First-principles data

With r²SCAN shifted to the HSE06 gap, we obtain for Li2HgRhF8 (Cmmm) a refractive index along the a axis at 589 nm of 1.57, a b-axis refractive index at 589 nm of 1.95 and an index of refraction along c at a wavelength of 589 nm of 1.64. Calculations on BiZrTaO6 (P-31c) with r²SCAN shifted to the HSE06 gap yield a refractive index for 589 nm light polarised normal to the c axis of 2.32 and an index of refraction along c at a wavelength of 589 nm of 2.25.